Simulation summary

According to LAK on r2SCAN geometries, an O atom (bonded to 3 In; 3.28 Å from the defect) at an O vacancy (charge +2; the missing O was bonded to 3 In and 1 Ga; nearest metals In at 1.7 Å, Ga at 2.5 Å, In at 2.5 Å, In at 2.6 Å and Zn at 3.0 Å) in amorphous InGaZnO4 of low density (5.53 g/cm³) (remark: such values missed their lab check; a learned potential made the glass; includes a lasting rearrangement of the glass; the sign means little, as η is near 1) has a nuclear quadrupole coupling constant C_Q of ¹⁷O of 4.49 MHz.
According to PBE0-D3(BJ)/SMD//B3LYP-D4, the cleavage of the Si–H bond in the silicon cluster model SiH(SiH3)2–H by NH3 in aqueous solution (3 added explicit waters, c(etchant) = 1 mol/L, direct no-adduct path instead of the lowest path located) (remark: this method missed its lab check) has a ΔG‡ at 25 °C (maximum rise in G from the reactants or any prior minimum) of 151.7 kJ/mol.
According to DFT-r2SCAN, P42/nmc tetragonal ZrO2 containing 3.12% magnesium and 3.12% tungsten on the metal sites (no applied stress, one SQS realization with cell contents Zr30MgWO64) (remark: not checked against measurements) has a smallest pseudocubic lattice constant of 5.091 Å, an intermediate pseudo-cubic cell parameter of 5.093 Å and a longest pseudocubic axis of 5.251 Å.
According to transition-state theory on r2SCAN+rVV10, the reaction N-H* + SiH4 → N-SiH3* + H2 on amorphous Si2N2O (1.7 NH2/nm², 3.4 OH/nm², 3.4 NH/nm²) (1.18 nm² surface unit cell, gas-phase pressure of 10 Pa) (remark: this method missed its lab check on sticking probabilities; its edge-sharing tetrahedra may be unusually reactive; one patch of a glass that a learned potential made; the slab has a lower form; with estimated vibrations) has a log10 A (s⁻¹), reaction from the adsorbed state, 250 °C of 10.7 and a log10(k/s⁻¹) from the adsorbed state at 250 °C of -3.1.